DFT results

* monoclinic LiSbS2 [C2/c, no. 15]: WC formation energy -0.74 eV/atom
* In8P7As [Cm]: PBE formation energy -0.23 eV/atom